| Compound | Symmetry | System | measured | Method | Remark | Result |
|---|---|---|---|---|---|---|
| MgZn3S2Se2 | P3m1 | (11-20) surface, 4.0 Å film | - | r2SCAN+D3(BJ)-ATM | - | ionization potential 6.41 eV |
| TiW5 | Cmmm | (010) surface, 6.7 Å film | - | DFT-PBE | - | density of states within about 0.2 eV of the Fermi level 0.922 states/eV per atom |
| zinc zirconium iodide (ZnZrI6) | R3, No. 146 | - | - | PBE+D3(BJ) | - | computed widest gap near the Fermi level 1.378 eV; computed gap between filled and empty levels 1.378 eV |
| CdMg3S3Te | P3m1 | neutral S vacancy (next to 3 Cd and 1 Mg), 32-atom cell, from the pure elements | - | DFT (r2SCAN) | - | defect formation energy 3.54 eV |
| strontium titanium tin oxide (Sr2TiSnO6) | I4/m, No. 87 | (1 0 0) surface, 11.2 Å thick film | - | DFT-PBEsol | - | surface energy 1.15 J/m² |
| rock-salt BaSe | Fm-3m, No. 225 | (1 1 0) surface, 18.9 Å thick film | BaSe (cubic, Fm-3m): electron affinity = 0.95 eV (298 K) | DFT-PBE | - | electron affinity 2.26 eV |
| titanium silicide (TiSi) | - | (001) surface slab, about 10 Å thick, with carbon in place of the outermost silicon | - | DFT-PBEsol | - | work function 3.23 eV |
| NiCuAl2 | P4/mmm | (110) surface, 8.3 Å film | - | DFT-PBE | - | work function 4.70 eV |
| As1 Br2 Pb2 Rb1 | P-6m2, No. 187 | (11-20) surface, 6.4 Å thick film | - | HSEsol | - | ionization potential 4.88 eV |
| As2 In6 P3 Sb1 | P31m, No. 157 | (10-10) surface, 13.0 Å thick film | - | DFT (r2SCAN) | - | computed smallest direct gap 1.167 eV |
| Cd1 Ge1 Se3 | R3m, No. 160 | freestanding sheet, 1 layer thick | - | DFT (r2SCAN) | doubtful: it includes the strain energy of another functional's geometry | energy of formation -0.19 eV per atom |
| cattierite (CoS2) | - | Se_{S}, Se doping level: 12.5% | - | AM05 | doubtful | net spin moment of the cell 0.819 μB |
| O9 Ru1 Sr3 Ti1 Zr1 | P3m1, No. 156 | - | - | optB88-vdW | - | volume 12.9 Å³ per atom |
| β-NaS | P63/mmc | neutral Na vacancy (site 2 of 2), 32-atom cell | - | DFT (r2SCAN) | - | mean outward shift of the defect site's first shell of neighbours 0.000 Å; largest shift of a host atom 0.111 Å |
| Heusler LuAu2In | - | Pb_{In}, 1/8 substitution | - | WC | - | density of states within about 0.4 eV of the Fermi level 0.363 states/eV per atom |
| Al4 S3 Se1 | P3m1, No. 156 | neutral Vac_{S} (site 2 of 3), 32-atom simulation cell | - | PBE+D3(BJ) | - | mean outward shift of the defect site's first shell of neighbours -0.210 Å; largest shift of a host atom 0.214 Å |